Compound, Space group, Theory, Remark, E_f [eV per atom], measured
copper indium ditelluride (CuInTe2), R3m, TPSS, doubtful: it includes the strain energy of another functional's geometry, -0.16, "CuInTe2 (I-42d): formation enthalpy -107.1 kJ/mol, or -0.2775 eV/atom"
CsNa2InCl6, R3, PET-OMat-S (machine-learned potential), -, -1.74, -
SrYB2O6, R-3, MACE-MPA-0 (machine-learned potential), -, -2.91, -
Ag2AuTeSe3Br, Cm, HSE06, -, -0.16, -